Computed values

1. Mg$_3$Cd$_2$ZnS$_6$ (P3m1, #156), neutral hydrogen interstitial (H$_{i}$), 48 atoms per supercell, pure elements as reference: GAM (remark: doubtful: it includes the strain energy of another functional's geometry) defect formation energy 2.38 eV
2. magnesium aluminium oxide (MgAl$_2$O$_4$) (I4$_1$/amd, #141), substitutional tellurium on the aluminum site (TeAl), site fraction 1/8: TASK net spin moment of the cell 0.994 μB, largest spin moment on one atom 0.423 μB
3. Fe$_4$CoGa$_2$ (R$\bar{3}$m, #166): hybrid DFT (HSE06) (remark: doubtful: it includes the strain energy of another functional's geometry) energy of formation -0.05 eV/atom
4. Hf$_6$TeS (I222, #23): LAK density of states within about 0.4 eV of the Fermi level 0.617 states/eV per atom
5. Fr2NbSeBr5 (I4mm), (100) surface, 11.3 Å film: DFT (PBEsol) surface energy 0.09 J/m2
6. Ga2O3 (Pbcn), (010) surface, 5.0 Å film: r²SCAN+D3(BJ)-ATM electron affinity 4.96 eV; vs observed: Ga2O3 (β): electron affinity 4 eV (bulk)
7. Sr2Bi2O5 (P21/c), neutral Bi vacancy, 36-atom cell, from the pure elements: WC (remark: doubtful: it includes the strain energy of another functional's geometry) defect formation energy 5.36 eV
8. copper(II) niobate (CuNb$_2$O$_6$) (P$\bar{1}$, #2), (100) slab, film thickness 14.6 Å: hybrid DFT (HSE06) (remark: not the ground state) net moment 0.11 μB/atom
9. YIrZn (Cmcm, #63), substitutional palladium on the iridium site (PdIr), site fraction 1/12: DFT (r2SCAN) lattice constant a 4.143 Å, lattice constant b 9.887 Å, lattice constant c 5.538 Å, mean distance from the doped site to its 11 nearest neighbours 2.912 Å, change in volume per atom 0.309 %
10. MgNi2Ga (P4/mmm): DFT (PBEsol) elastic constant C13 111.1 GPa, elastic constant C33 128.4 GPa, elastic constant C44 92.98 GPa, Poisson's ratio (Hill average) 0.336
11. Pd$_3$Au$_{12}$In (P4/mmm, #123), substitutional iron on the palladium site (FePd) (site 1 of 2), site fraction 1/6: DFT (r2SCAN) density of states within about 0.4 eV of the Fermi level 0.371 states/eV per atom, spin polarisation near the Fermi level -19.01 %, net spin moment of the cell 3.276 μB, largest spin moment on one atom 3.376 μB
12. Mn$_2$CoAl$_2$B$_2$ (Cmmm, #65), (100) slab, film thickness 7.1 Å: DFT (PBEsol) net moment 0.55 μB/atom
13. HfSn$_2$S$_4$Se$_2$ (C2/m, #12), 2D sheet, 1-layer: optB86b-vdW electron affinity 5.66 eV
14. cubic perovskite strontium metasilicate, substitutional magnesium on the strontium site (MgSr), site fraction 1/8: TASK computed widest gap near the Fermi level 5.399 eV, computed gap between filled and empty levels 5.399 eV
15. CaLa$_2$Ag$_6$ (P6/mmm, #191), (10$\bar{1}$0) slab, film thickness 7.1 Å: DFT (r2SCAN) (remark: doubtful) density of states within about 0.2 eV of the Fermi level 0.784 states/eV per atom
16. Cu2CdGeS3Se (Cm): DFT (r2SCAN) hole mass (harmonic mean over directions) 0.304 m_e
17. Cu3Au-type Ni$_3$Sn: optB88-vdW density of states within about 0.4 eV of the Fermi level 0.835 states/eV per atom
18. Ba$_4$CaAg (P4/mmm, #123), (110) slab, film thickness 8.7 Å: DFT (r2SCAN) work function 2.29 eV
19. Sc3SnO (P4/mbm), (100) surface, 9.2 Å film: DFT (PBEsol) density of states within about 0.2 eV of the Fermi level 1.073 states/eV per atom
20. Sc4Co3Zn (P4/mmm), In substituting for Zn, 1 in 4: DFT (r2SCAN) substitution energy -0.32 eV
21. Ti$_2$VO$_4$ (Fdd2, #43), (100) slab, film thickness 7.1 Å: DFT (r2SCAN) (remark: doubtful) largest spin moment on one atom 2.117 μB
22. NaAlSe$_2$ (C2/c, #15), (010) slab, film thickness 13.2 Å: SCAN (remark: doubtful: it includes the strain energy of another functional's geometry) surface energy 0.16 J/m2
23. TaPd$_2$Zn (P4/mmm, #123), (110) slab, film thickness 8.0 Å: DFT (r2SCAN) mean distance to the nearest neighbour 2.662 Å, distance between the film's outermost nuclei 6.234 Å, shortest distance between two atoms 2.630 Å
24. Fe2CoPdNi2, (100) film, about 11 Å thick (on the ordered crystal's own axes), with Au for the outermost Ni: DFT (r2SCAN) work function 4.50 eV